ωB97M-V/SMD//B3LYP-D4 with no outer waters gives aqueous-phase [Ga(C3H6NO2)(H2O)4]2+ (octahedral, singlet, ligand bound by 1 amine N and 1 carboxyl O; ligand, in any protonation state: L-alaninate) an intrinsic atomic orbital charge on Ga of 1.37 e, an intrinsic atomic orbital charge on the L-alaninate ligand of -0.34 e, a mean intrinsic atomic orbital charge per water ligand of 0.24 e and an intrinsic atomic orbital charge on the most positive H of 0.456 e.
RPBE on r2SCAN+rVV10 geometries gives a shorted FeCAP made of (001)-oriented Pca21 Hf0.5Zr0.5O2 and (111)-oriented, niobium-terminated NbN electrodes (8 cation planes thick, ordered alloy, rock-salt NbN strained to fit the film, abrupt single-domain model, polarization counted from cubic fluorite) (remark: the same calculation in HSE06 missed its lab check; an electrode reconstructed; a band edge may be pinned at the Fermi level) an electron barrier (interface that the polarization points away from) of 0.84 eV, an electron barrier (interface that the polarization points toward) of 0.29 eV, a hole barrier (interface that the polarization points away from) of 3.29 eV and a hole barrier (interface that the polarization points toward) of 3.85 eV.
transition-state theory on r2SCAN+rVV10 predicts that the reaction [C8H11O2Si]* + Mo(CO)6 → [C8H11O2Si]Mo(CO)5* + CO at a full inhibitor layer of trimethoxy(phenyl)silane (bound by SiPh(OMe)3 + H* → SiC8H11O2* + CH4O; 2.1 per nm²) on non-crystalline SiO2 with 4.1 surface OH groups per square nanometer (1.45 nm² cell, gas at 10 Pa) (remark: not checked against measurements; one patch of a glass that a learned potential made; the slab has a lower form; with estimated vibrations) has a log10 of the net rate per site in s⁻¹, ignoring competing reactions (150 °C) of -7.8, a log10 of the net rate per site in s⁻¹, ignoring competing reactions (250 °C) of -6.2 and a log10 of the net rate per site in s⁻¹, ignoring competing reactions (350 °C) of -5.1.
ωB97M-V//ωB97X-D3(BJ) predicts that the gas-phase electron–SiOCl collision process yielding the SiCl⁺ fragment ion, a neutral O atom and 2 free electrons (remark: not checked against measurements) has a thermochemical threshold energy at 0 K of 12.67 eV.
RPBE//PBE0-D3(BJ) predicts that the gas-phase reaction AlHI2 → AlHI + I (remark: not checked against measurements) has a reaction enthalpy at 298 K of 298.6 kJ/mol.
PBEsol on HSE06 geometries gives a N_O center in m-ZrO2 (charge 0, spin 1/2, on the O site with 3 Zr at a mean 2.09 Å, about C1 symmetry, nucleus: O with 4 Zr at 2.16 to 2.27 Å, 2.99 Å from the atom with the most spin, mean of 2 alike) (remark: this charge is never the stable one) an isotropic ¹⁷O hyperfine coupling a of -3.26 MHz, an axial ¹⁷O hyperfine coupling b (A∥ = a + 2b) of -2.58 MHz, a quadrupole coupling eQVzz/h of ¹⁷O of -0.80 MHz and a net spin on the atom (in its Voronoi cell) of 0.017 electrons.
r2SCAN-D4/SMD//B3LYP-D4 with no outer waters gives the aqueous equilibrium [MoO(O2)2(OH)]⁻ + H2O2 ⇌ [MoO(HO2)(O2)2(H2O)]⁻ (ligand, in any protonation state: peroxide) (remark: not checked against measurements, and ωB97M-V/SMD's mean absolute error on binding constants is 8.1 log units) a log10 of the equilibrium constant at 25 °C of 0.3.
r²SCAN gives an O atom (bonded to 3 Ga; 3.04 Å from the defect) at an O vacancy holding two H (charge +2; as one H on metal and a hydroxyl; the missing O was bonded to 3 Ga; nearest metals Ga at 2.0 Å, Ga at 2.2 Å, Ga at 2.6 Å, Ga at 3.2 Å and Ga at 3.4 Å) in amorphous InGaO_x (In/Ga = 1/5) (remark: such values missed their lab check; a learned potential made the glass) a quadrupole coupling C_Q of ¹⁷O of 5.30 MHz and a field-gradient asymmetry η of 0.38.
rev-vdW-DF2 predicts that Al(CH3)ClF on Al-terminated Al3Ta(110) (remark: this method missed its lab check on binding energies) has a harmonic free energy of adsorption at 10 Pa (200 °C) of -0.71 eV, a harmonic free energy of adsorption at 10 Pa (300 °C) of -0.44 eV and a harmonic free energy of adsorption at 10 Pa (400 °C) of -0.17 eV.
r²SCAN gives an O atom (bonded to 1 Ga and 2 Zn; 3.06 Å from the defect) at interstitial H (charge -1; as H on metal; nearest metals Ga at 1.6 Å, Zn at 3.1 Å, Zn at 3.2 Å, Ga at 3.2 Å and Zn at 3.3 Å) in amorphous InGaZnO4 of low density (5.24 g/cm³) (remark: such values missed their lab check; a learned potential made the glass; usually not the lowest form at this charge) a quadrupole coupling C_Q of ¹⁷O of 5.73 MHz and a field-gradient asymmetry η of 0.53.
LC-ωPBE-D3(BJ)/SMD//B3LYP-D4 with no outer waters and a literature proton hydration energy predicts that the aqueous half-reaction [Cu(H2PO4)(H2O)5]⁺ + e⁻ ⇌ [Cu(H2PO4)(H2O)3] + 2 H2O (ligand, in any protonation state: phosphate) (remark: the same calculation in ωB97M-V/SMD missed its lab check; the method's mean absolute error on like measurements is 0.44 V) has a standard reduction potential vs SHE of 0.55 V.
HSE06 gives free-standing single layer of 2H-MoS2 with one Mo atom removed (remark: a charge is only barely stable; such values missed their lab check) a transition level above valence band (+1/0) of 0.03 eV, a transition level below conduction band (+1/0) of 2.19 eV, a transition level relative to the vacuum level (+1/0) of -6.34 eV, a transition level above valence band (-1/-2) of 2.14 eV, a transition level below conduction band (-1/-2) of 0.08 eV and a transition level relative to the vacuum level (-1/-2) of -4.23 eV.
scalar-relativistic PBE0 gives a pair of neutral Ne and I atoms in vacuum (lowest electronic state found, head-on collision, by centre-of-mass energy) (remark: not checked against measurements) a distance of closest approach (at 1000 eV) of 0.505 Å and a distance of closest approach (at 3000 eV) of 0.3355 Å.
RPBE gives a regular Al-O bond near the interface of amorphous Al2O3 on amorphous In3GaZn2O8 (2.8 Å into the amorphous Al2O3 from interface 2, total charge 0, reaction: Al-O + H2 → Al-H + H-O) (remark: one path at one site in one model; the products have a lower arrangement; not checked against measurements) an energy of the final state relative to the neutral site alone and H2 in the gas of 2.52 eV.
LDA gives rutile TiO2 with 2 In for Ti and 2 Ta for Ti in 8 formula units (lowest arrangement found, stress-free, space group Ima2, the ideal rutile cell's axes a ≤ b, single domain at 0 K and fixed strain) (remark: the same calculation in r2SCAN+rVV10 missed its lab check; undoped rutile TiO2 comes out much too soft) a lowest principal static permittivity of 31.6, a middle principal static permittivity of 82.9 and a highest principal static permittivity of 161.
r2SCAN+rVV10 gives layered hexagonal (held flat) Ga0.75Sc0.25N with Y on 4.17% of the cation sites (stress-free, one quasi-random Ga34Sc12Y2N48 cell) an effective coordination number of N of 4.0 and a mean bond length of N of 2.028 Å.
CCSD(T)//ωB97X-D3(BJ) predicts that the gas-phase dissociative electron attachment e⁻ + TiCp(NH2) → TiCp⁻ + NH2 (remark: not checked against measurements; a ground state's spin is unsure) has a thermochemical threshold energy at 0 K of 3.75 eV.
a collision-limit estimate on CCSD(T)//PBE0-D3(BJ) predicts that the gas-phase reaction SnMe3(NHEt) → SnMe3 + NHEt (remark: not checked against measurements) has a log10 of an upper bound on the high-pressure rate constant in s⁻¹ (200 °C) of -14.0, a log10 of an upper bound on the high-pressure rate constant in s⁻¹ (300 °C) of -8.3 and a log10 of an upper bound on the high-pressure rate constant in s⁻¹ (400 °C) of -4.2.
ωB97M-V//ωB97X-D3(BJ) predicts that gaseous PbF3 (name: lead trifluoride) (remark: not checked against measurements) has a vertical ionization energy of 11.85 eV, an adiabatic ionization energy of 10.88 eV, a vertical electron affinity of 4.46 eV, an adiabatic electron affinity of 5.00 eV and an anion vertical detachment energy of 5.39 eV.
PBEsol on rescaled r2SCAN geometries predicts that a freestanding nanowire (growth direction [111], diameter 0.75 nm) of Ta in Im-3m, No. 229 (7 atoms per repeat, 300 K, current along the wire) (remark: not checked against measurements; functionals differ widely on its moments) has a ballistic conductance of 8.89 G₀, a ballistic conductance per cross-sectional area of 1.58 ×10¹⁵ S/m², a ratio to the bulk's ballistic conductance per area of 0.879 and a ratio to the bulk's conductivity (at the same constant relaxation time) of 0.698.
r2SCAN+rVV10 predicts that the reaction MoCl5 → MoCl4* + Cl* at a full inhibitor layer of 3-hexyne (bound by hexyne → C6H9* + ½ H2; 3.4 per nm²) on clean W(110) (1.48 nm² cell) (remark: the inhibitors move aside, over an unknown barrier) has a reacting Mo-Cl distance at the transition state of 3.87 Å, a reacting Mo-W distance at the transition state of 2.61 Å and a reacting Cl-W distance at the transition state of 3.57 Å.
r2SCAN-D4//ωB97X-D3(BJ) predicts that the gas-phase dissociative ionization e⁻ + SiH2MeCl → SiH2Cl + CH3⁺ + 2 e⁻ (remark: not checked against measurements) has a thermochemical threshold energy at 0 K of 13.72 eV.
harmonic transition-state theory on optB88-vdW//rev-vdW-DF2 predicts that the surface reaction Zn(C2H5)(hfac)(ads) → Zn(C2H5)(ads) + hfac(ads) on Rh(111) (hfac: hexafluoroacetylacetonate) (remark: the same calculation in rev-vdW-DF2 missed its lab check on barriers) has a log10 of the forward rate constant in s⁻¹ (200 °C) of 10.8, a log10 of the forward rate constant in s⁻¹ (300 °C) of 11.2, a log10 of the forward rate constant in s⁻¹ (400 °C) of 11.5, a log10 of the backward rate constant in s⁻¹ (300 °C, per site at unit coverages) of 11.7 and a log10 of the reaction probability per collision from the gas (300 °C) of 0.0.
HSE06 on r2SCAN+rVV10 geometries gives rock-salt MgO ((111) film at +2% biaxial strain, space group R-3m) (remark: not checked against measurements) a calculated band gap of 6.18 eV.
RPBE on r2SCAN geometries predicts that a Zn_Al center in TiAl3 in I4/mmm, No. 139 (the lowest of the inequivalent sites, rich limits set by the pure elements or spontaneous vacancies, ignoring other compounds) (remark: not checked against measurements) has a solution energy (Ti-rich, Zn from bulk Zn) of -0.02 eV and a solution energy (Al-rich, Zn from bulk Zn) of 0.50 eV.
ωB97M-V//ωB97X-D3(BJ) predicts that gaseous AlPhCl (name: chloro(phenyl)aluminium) has a Al 3s share of the extra electron's orbital in the relaxed anion of 41 %, a Al 3p share of the extra electron's orbital in the relaxed anion of 31 %, a C 2p share of the extra electron's orbital in the relaxed anion of 10 %, a Cl 3p share of the extra electron's orbital in the relaxed anion of 7 %, a share of the extra electron's orbital in the relaxed anion that lies outside the free atoms' occupied shells of 6 % and a root-mean-square radius of the extra electron's orbital in the relaxed anion of 2.0 Å.
GGA-PBEsol gives TiO2 anatase ((001) film at 0% biaxial strain, space group I41/amd, the ideal anatase cell's axes a ≤ b) (remark: the same calculation in r2SCAN+rVV10 missed its lab check; r2SCAN+rVV10 missed a lab check of how strain shifts anatase's soft mode) a soft-mode frequency along a of 226 cm-1, a soft-mode frequency along b of 226 cm-1, a soft-mode frequency along c of 326 cm-1, a soft-mode share of the ionic permittivity along a of 0.82, a soft-mode share of the ionic permittivity along b of 0.82 and a soft-mode share of the ionic permittivity along c of 1.
PBE0-D3(BJ)//ωB97X-D3(BJ) (ωB97X-V for some structures) predicts that the gas-phase reaction Ru(C6H6) + Si(NH2)4 → RuH(NHSi(NH2)3)(C6H6) (second reactant: a molecular model of an amino group; surface modeled: silicon nitride) (remark: not checked against measurements; another of the model's groups binds in the highest saddle, which may lie too low) has an activation enthalpy at 298 K (from separated reactants, singlet path) of -87.8 kJ/mol.
LAK on r2SCAN geometries predicts that P63mc GaN containing 1.2×10²¹ cm⁻³ of O_N substitutional defects (2.78% of N sites) (periodic array of neutral dopants, at the undoped r2SCAN lattice, no spin-orbit coupling) (remark: not checked against measurements) has a calculated band gap of the undoped host of 2.704 eV.
transition-state theory on r2SCAN+rVV10 predicts that the reaction PH3(g) + H* → PH2* + H2(g) (exchange with a surface group; the two bonds swap partners) at a surface Ge atom on hydrogen-covered germanium (111) surface (1.25 nm² cell) (remark: not checked against measurements) has a log10 of the rate of crossing the barrier in s⁻¹ (from the gas at 1 Torr, per free site, 300 °C) of -13.0, a log10 of the rate of crossing the barrier in s⁻¹ (from the gas at 1 Torr, per free site, 400 °C) of -10.6 and a log10 of the rate of crossing the barrier in s⁻¹ (from the gas at 1 Torr, per free site, 500 °C) of -8.7.
ωB97M-V/SMD//B3LYP-D4 gives rupture of the Si–O linkage of Si(OSiH3)F2-OSiH3 (a molecular model of SiO2) on attack by HF together with CH3COOH in water (3 further explicit waters, etchant at 1 mol/L, its parts already together, associative path) (remark: this method missed its lab check) a Gibbs energy of the reactant complex relative to the separated reactants (25 °C) of 26.7 kJ/mol, a Gibbs energy of the first transition state relative to the separated reactants (Si-F forms, 25 °C) of 36.1 kJ/mol, a Gibbs energy of the intermediate relative to the separated reactants (adduct, 25 °C) of 11.2 kJ/mol and a Gibbs energy of the product complex relative to the separated reactants (25 °C) of 35.7 kJ/mol.
HSE06+rVV10 on r2SCAN+rVV10 geometries gives one Cs atom on free-standing monolayer 1H-MoS2 with one S vacancy in the upper face (remark: not checked against measurements) a barrier to pass through the sheet from where it lands (from above) of 11.19 eV and a barrier to pass through the sheet from where it lands (from below) of 10.83 eV.